Q: What does r2SCAN+U give for LiCo2O4 (#15)?
A: The average volume per atom is 9 A^3/atom.